DFT results

* Ga4AlP4Sb [#44]: PBEsol lowest optical phonon at the zone centre (negative if imaginary) 59.39 cm⁻¹
* ordered BiTe0.5S0.5 [#160]: LDA (remark: doubtful: it includes the strain energy of another functional's geometry) formation energy -0.13 eV per atom
* Zr3VN4 [Pmm2], on the lattice of Zr3TiN4: r²SCAN resistivity at 300 K 73.9 μΩ cm
* Mn3Ge [#194]: PBEsol volume 11.5 Å³ per atom
* Li2ZnSi [#216]: SCAN mean electron effective mass 0.40 electron masses
* TiCuB [#63], under biaxial strain of -1.5% in the (001) plane: N12 calculated band gap 0.00 eV
* Nb3B4 [#71]: r²SCAN+SOC density of states within about 0.2 eV of the Fermi level 0.284 states/eV per atom
* tin(IV) sulfide [#122]: HSE06 (remark: doubtful: it includes the strain energy of another functional's geometry) formation energy -0.36 eV per atom [experiment: SnS2 (hexagonal, P-3m1): formation enthalpy -153.6 kJ/mol (298.15 K)]